DFT results

Au2Sn3 (R-3c) by AM05 -> average DOS within approximately ±0.2 eV of the Fermi level 0.442 states/eV per atom
SrGeV2O8 (P-3), neutral oxygen monovacancy (1-fold site), periodic cell with 36 atoms by r2SCAN meta-GGA -> avg. 1NN radial relaxation around the defect (+ outward, − inward) 1.232 Å, maximum host-atom displacement 1.232 Å
Si4CGe3 (Pmm2), lead-for-silicon substitution (site 8 of 8), Pb doping level: 6.25% by DFT-LDA -> average DOS within approximately ±0.4 eV of the Fermi level 0.118 states/eV per atom
Ca2TeCl2 (P-3m1) by vdW-DF3-opt2 -> Hill shear modulus 16.61 GPa, Hill Young's modulus EH 43.65 GPa, elastic constant C11 63.16 GPa, elastic constant C12 29.23 GPa, elastic constant C13 35.02 GPa
YScAs (P4/nmm), (101) surface, 10.8 Å film by r2SCAN meta-GGA -> vacuum work function 2.8 eV
RuCu5(100) slab (C2/m), 15.4 Å thick layer by DFT (PBEsol) -> E_surf 1.9 J/m2
Nb5TiC6(010) slab (C2/m), 4.7 Å thick layer by PET-OMat-S (machine-learned potential) -> E_surf 3.1 J/m2
Hf6Zr2Mn (P-62m) by DFT-LDA -> average DOS within approximately ±0.4 eV of the Fermi level 1.175 states/eV per atom